rev-vdW-DF2 gives gaseous Ti(C9H19O4Si2)2(OSiMe3)2 (C9H19O4Si2 has SMILES C[Si](C)(C)OC(=O)C=C([O-])O[Si](C)(C)C) (from a hypothetical C2/c polymorph, 2 formula units per primitive cell, isotypic with the Zr analogue) a dipole moment μ of 0.52 D, a lowest harmonic vibrational wavenumber of 20 cm⁻¹ and a ⟨Ti–O⟩ of 1.971 Å. rev-vdW-DF2 predicts that gaseous Cr(C6H7N)(CO)3 (C6H7N has SMILES Nc1ccccc1) (from the P-1 structure with 2 formula units per primitive unit cell) has a dipole moment μ of 6.10 D, a lowest harmonic vibrational wavenumber of 23 cm⁻¹ and a ⟨Cr–C⟩ of 2.094 Å. ωB97X-D3(BJ) gives gaseous W(CH3)3F3 a dipole moment μ of 2.46 D. ωB97X-D3(BJ) predicts that gaseous Nb(CH3O)3F2 has a dipole moment μ of 3.03 D. ωB97X-D3(BJ) gives gaseous Sc(CH3N(CH3)NH)Br2 a dipole moment μ of 5.96 D. rev-vdW-DF2 predicts that gaseous Cd(diglyme)(hfac)2 (from the crystal with space group P-1, 4 formula units per primitive cell) has a dipole moment μ of 6.97 D, a lowest harmonic vibrational wavenumber of 12 cm⁻¹ and a ⟨Cd–O⟩ of 2.375 Å. ωB97M-V without VV10//ωB97X-D3(BJ) predicts that gaseous Se(NEt2)(OH) (name: (diethylamido)(hydroxo)selenium) has a μ of 1.97 D. ωB97M-V without VV10//ωB97X-D3(BJ) predicts that gaseous LaEt2(OH) (name: diethyl(hydroxo)lanthanum) has a μ of 2.34 D.